Computed values

## hexagonal GaN, vacancy–vacancy defect pair (V_Ga–V_N), charge 0, atom: Ga with 3 N at 1.86 to 1.88 Å, 2.3 Å from the defect
PBEsol ΔSCF on r²SCAN geometries results
remark: such values missed their lab check, which had only other elements; less sure, as charge may have moved towards the hole
E_B(Ga 2p) − E_B(Ga 2p, perfect crystal): 0.92 eV

## adsorbed NH2 on amorphous InGaZnO4 at an OH coverage of 6.9 groups per nm², non-dissociative adsorption, θ = 0.86 nm⁻²
r²SCAN+rVV10 results
remark: one small patch, and a learned potential made the glass; the surface is metastable, as it has a lower form; a bond of the surface opens
E_def,surf: 0.85 eV
adsorbate contribution to the deformation energy: 0.05 eV
adsorbate-surface interaction energy relative to the deformed fragments: -1.89 eV
nonlocal dispersion component of E_ads: -0.11 eV
zero-point energy change upon adsorption (ΔZPE): 0.14 eV
largest harmonic wavenumber of the adsorbed species: 3513 cm^-1

## Hf5GaSn3 (P63/mcm, no. 193), at the r2SCAN equilibrium geometry
HSE06 + Boltzmann transport with a constant relaxation time results
remark: the same calculation in r2SCAN missed its lab check on Hall coefficients for a constant mean free path; so anisotropic that a polycrystal's value can lie far from the mean
ordinary R_H at 295 K (H ∥ a, low-field limit, negative if electron-like): -0.718 ×10⁻¹⁰ m³/C
low-field ordinary R_H (295 K, H ∥ c): -4.82 ×10⁻¹⁰ m³/C
ordinary ⟨R_H⟩ (295 K, B → 0, orientation average): -2.08 ×10⁻¹⁰ m³/C

## AlAs (F-43m, no. 216), shear displacement of 1/2[1-10] across the (111) slip plane, shuffle plane, n-type with a carrier density of 10×10²⁰ cm⁻³
LDA on r²SCAN geometries results
remark: not checked against measurements
unstable stacking fault energy γ_usf with in-plane relaxation also allowed: 789 mJ/m²

## Ge (Fd-3m, no. 227), Ge recoil, T = 0 K, 144 atoms, CN = 4 (Ge), initial velocity along [-1 0.19 0], 47° off the PKA→bonded neighbor vector, impact parameter b = 1.5 Å to Ge 4.5 Å ahead
r²SCAN molecular dynamics results
remark: not checked against measurements; from the kinematics of one head-on collision with a free atom
lowest H ion impact energy that can deliver the threshold recoil for any residual damage: 365 eV
lowest He ion impact energy that can deliver the threshold recoil for any residual damage: 99.5 eV
lowest B ion impact energy that can deliver the threshold recoil for any residual damage: 43.7 eV
lowest F ion impact energy that can deliver the threshold recoil for any residual damage: 30.0 eV
lowest Ar ion impact energy that can deliver the threshold recoil for any residual damage: 21.5 eV
lowest As ion impact energy that can deliver the threshold recoil for any residual damage: 19.7 eV

## RuO on the (0001) surface of ruthenium precovered with 5.9 nitrogen atoms per nm², periodic surface cell of 1.02 square nanometres
rev-vdW-DF2 results
minimum Ru-Ru bond length between adsorbate and surface: 2.69 Å
length of the Ru–O bond in the adsorbed state: 1.68 Å

## beta-Si3N4, Ge–O defect pair (Ge_Si–O_N), defect charge +1, at the N position coordinated by 3 silicon atoms at 1.73 Å
r2SCAN meta-GGA results
remark: such values missed their lab check
initial-state N 1s core-level binding-energy shift relative to the perfect crystal, averaged over 2 atoms 3.1 Å from the defect center: 0.69 eV
initial-state N 1s core-level binding-energy shift relative to the perfect crystal, averaged over 2 atoms 3.5 Å from the defect center: 0.66 eV
N 1s E_B(defective) − E_B(pristine) in the initial-state picture for an atom 3.6 Å from the defect centre: 0.67 eV

## Hf0.5Zr0.5O2:Pb (Pca2₁, 3.12% cation-site substitution, 1.56% of O sites vacant for charge balance), zero external stress, one Zr16Hf15PbO63 SQS supercell, one domain, index 1 for the long axis and 3 for the polar axis, pointing along P relative to fluorite
r²SCAN+rVV10 results
remark: not checked against measurements
stiffness coefficient C44: 89 GPa
stiffness coefficient C55: 88 GPa
stiffness coefficient C66: 121 GPa